α-cristobalite SiO2(101) with 4.9 single silanols per nm², band of the B-O stretch of O bonded to B and Si (mixed with the symmetric B-O stretch of OH bonded to B; one mode per cell) at the reacting site before the step B-O-H* + Hf(NMe2)4 → B-O-Hf(NMe2)3* + HNMe2 (earlier: BCl3 binds at O-H and loses Cl as HCl, then H2O replaces the grafted group's Cl with OH, releasing HCl (twice)), 1.6 nm² cell; DFT-PBEsol; average bond length for the stretching mode 1.358 Å
bare AlN(10-10), band of the rock of CH3 bonded to N (the higher in wavenumber of 2 such; 4 modes per cell) at the reacting site after the step Hf(NMe2)4 → Hf(NMe2)3* + NMe2*, 0.9 nm² cell; DFT-PBEsol (remark: the product may have lower forms); intensity-weighted ⟨ν̃_harm⟩ 1218 cm-1
amorphous indium gallium zinc oxide with an atomic ratio of In:Ga:Zn = 3:1:1, O atom (bonded to 2 In and 1 Ga at 1.81 to 2.18 Å), defect-free, quenched sample 6; LAK on r²SCAN geometries (remark: such values missed their lab check; a learned potential made the glass); C_Q (e²qQ/h) of ¹⁷O 4.42 MHz
zinc-blende GaAs in F-43m, Zn on Ga's site next to interstitial H, charge 0, C3v symmetry; PBEsol at r²SCAN's lattice; length of the H–As bond at the defect center in a supercell of 64 lattice sites with single-k-point sampling 1.543 Å
amorphous indium gallium zinc oxide with an atomic ratio of In:Ga:Zn = 1:4:1, O atom (bonded to 3 Ga; 3.95 Å from the defect) at interstitial H (charge +1; as a hydroxyl; nearest metals Zn at 2.4 Å, Ga at 2.6 Å, In at 2.7 Å, Ga at 2.9 Å and Ga at 3.3 Å); LAK on r²SCAN geometries (remark: such values missed their lab check; a learned potential made the glass); C_Q (e²qQ/h) of ¹⁷O 6.22 MHz
aluminum in Fm-3m, cubic, Na(Al); RPBE on r²SCAN geometries (remark: not checked against measurements); dissolution energy of Na, referenced to bulk Na 1.01 eV
Pca2₁ HfO2 with 6.25% Gd on cation sites, compensated by vacancies on 1.56% of O sites, clamped to the polar phase's (001) plane at 0% biaxial strain, in its own lowest orientation, one quasi-random Hf30Gd2O63 cell; DFT-PBEsol (remark: not checked against measurements; 4f levels left out); calculated Eg (counting any defect levels) 3.4 eV
adsorbed N2 on Me-amd-precovered (2.5 nm⁻²) Ir(111), 1.61 nm² cell, Me-amd: N,N'-dimethylacetamidinate; r²SCAN+rVV10//rev-vdW-DF2 (remark: the same calculation in rev-vdW-DF2 missed its lab check on clean surfaces; the clean surface's cell may differ in width); change in adsorption energy relative to the clean surface (positive = weaker binding) 0.06 eV
beta-silicon nitride in P63/m, hexagonal, Os(Si), charge -1, spin 1/2, about Cs symmetry, nucleus: N with 2 Si at 1.66 to 1.68 Å and 1 Os at 2.01 Å, 2.01 Å from the atom with the most spin, mean of 2 alike; PBEsol on HSE06 geometries; isotropic ¹⁴N hfcc 1.59 MHz; dipolar hyperfine coupling T of ¹⁴N (A∥ = A_iso + 2T) 3.28 MHz; CQ(¹⁴N) -1.84 MHz; Voronoi spin population of the atom 0.077 electrons
indium gallium oxide (amorphous, 1 In per 1 Ga), O atom (bonded to 1 In and 2 Ga; 3.98 Å from the defect) at interstitial H (charge +1; as a hydroxyl; nearest metals In at 2.5 Å, Ga at 2.5 Å, Ga at 2.7 Å, Ga at 3.1 Å and Ga at 3.1 Å); LAK on r²SCAN geometries (remark: such values missed their lab check; a learned potential made the glass; includes a lasting rearrangement of the glass); C_Q (e²qQ/h) of ¹⁷O -5.52 MHz
rhombohedral LAO in R-3c, rhombohedral, V(O)–V(O) complex, charge +2; DFT-r2SCAN (remark: such values missed their lab check); initial-state O 1s core-level binding-energy shift relative to the perfect crystal, averaged over 2 atoms 2.3 Å from the defect center 0.34 eV; initial-state O 1s core-level binding-energy shift relative to the perfect crystal, averaged over 2 atoms 3.0 Å from the defect center 0.52 eV; initial-state O 1s core-level binding energy shift relative to the pristine crystal for an atom 3.1 Å from the defect center 0.41 eV; initial-state O 1s core-level binding energy shift relative to the pristine crystal for an atom 3.3 Å from the defect center 0.49 eV; initial-state O 1s core-level binding energy shift relative to the pristine crystal for an atom 3.4 Å from the defect center 0.46 eV; initial-state O 1s core-level binding-energy shift relative to the perfect crystal, averaged over 2 atoms 3.5 Å from the defect center 0.45 eV
platinum dialuminide in Fm-3m, cubic, Sn(Pt); RPBE on r²SCAN geometries (remark: not checked against measurements); Sn impurity formation energy, referenced to bulk Sn and bulk Pt 2.76 eV
tetragonal stannous oxide, Ta(Sn); DFT-HSE06 (remark: an unsure finite-size correction; spin-orbit coupling matters here, and is left out; less sure for a partly filled d or f shell; a charge may not be stable; this method missed its lab check); (+/2+) charge transition level above the VBM 0.15 eV; (+/2+) charge transition level below the CBM 0.19 eV
Hf-O bond-breaking reaction in aqueous etching of Hf silicate by the F⁻ ion (cluster model Hf(OH)3-OSi(OH)3), 3 further explicit waters, etchant at 1 mol/L, a path on which the metal first binds the new group; PBE0-D3(BJ)/SMD//B3LYP-D4 (remark: this method missed its lab check; includes the metal's uptake of water; the metal may hold too few waters; forms with a further bridge, which can be much lower, were left out); ΔGRC relative to isolated reactants (T = 25 °C) -42.2 kJ/mol; G_rel of the 1st TS (forming Hf–F bond, 25 °C, zero at separated reactants) 0.5 kJ/mol
1,3-CHD* on Ru(0001) precovered with 2.9 PF3 nm⁻², 1.02 nm² cell, chd: 1,3-cyclohexadiene; rev-vdW-DF2 (remark: this method missed its lab check on clean surfaces); adsorbate binding energy (negative = attractive) -2.44 eV; change in adsorption energy relative to the clean surface (positive = weaker binding) 0.04 eV
monoclinic (P21/c) HfO2 with N on 3.12% of the anion sites and compensating vacancies on 1.56% of the O sites, clamped to the polar phase's (001) plane at -2% biaxial strain, in its own lowest orientation, Hf32O61N2 cell; HSE06 on r²SCAN+rVV10 geometries (remark: not checked against measurements); energy relative to the polar orthorhombic Pca2_1 film -60.9 meV per formula unit